r2SCAN+rVV10 run on Ti7RuS24 in Cm finished: net moment = 0.00 μB/atom
r2SCAN run on BaB₂S₃O₁₃ in Pnma finished: net moment = 0.00 μB/atom